Crystal, Case, Method, Remark, Smallest-magnitude principal value of the ²⁹Si hyperfine tensor [MHz], ²⁹Si principal hyperfine coupling constant (intermediate in magnitude) [MHz], Largest-magnitude principal component of A(²⁹Si) [MHz]
Si, "defect pair of a Ga substitutional and a single vacancy (Ga_Si–V_Si), charge 0, spin 1/2, about Cs symmetry, nucleus: Si with 3 Si at 2.34 to 2.35 Å, with the most spin", HSE06 hybrid DFT, the isotropic part lacks core polarization, -251, -252, -417